First-principles data

| Formula | Symmetry | System | Functional | Remark | Result | expt. |
|---|---|---|---|---|---|---|
| Zn3BeTe4 | P-43m | - | r²SCAN+rVV10 | no self-trapped carrier was found | hole self-trapping energy 0.00 eV | - |
| TcP₃ | Pnma, No. 62 | - | r²SCAN+rVV10 | - | formation energy -0.5 eV/atom | - |
| YPd5Sb | P4/mmm | - | r2SCAN | - | volume 18 Å³/atom | - |
| Rb2In4O7 | P-31m | (11-20) surface | r2SCAN | - | surface energy 0.8 J/m2 | - |
| InAsO₃ | R3m, No. 160 | - | HSE06 | - | volume 16 Å³/atom | - |
| NiSnO₃ | R3c, No. 161 | - | r²SCAN+U | - | volume 11 Å³/atom | - |
| BaTiO3 | Amm2 | interstitial N | r²SCAN, against HSE06's band edges | - | defect's donor level, below the conduction-band bottom 1.80 eV; defect's acceptor level, above the valence-band top 2.41 eV; defect's deepest level, from the nearer band edge 1.80 eV | - |
| tetragonal Y₂Ge₂O₇ | - | - | r2SCAN | - | formation energy -2.8 eV/atom | - |
| (0001)-oriented MnCo₅Ga₄ surface | R3̄m, No. 166 | - | r2SCAN | - | work function 4.7 eV | - |
| Sc3PN | Cmcm | (130) surface | r²SCAN+rVV10 | - | surface energy 1.4 J/m2 | - |
| NaCl | P6₃/mmc, No. 194 | - | r2SCAN | - | shear modulus 6 GPa; Young's modulus 16 GPa | NaCl (Fm-3m): shear modulus = 15 GPa (300 K), Young's modulus = 39.96 GPa |
| PtHf₂₃N₁₂ | Pmm2, No. 25 | - | r2SCAN | - | volume 15 Å³/atom | - |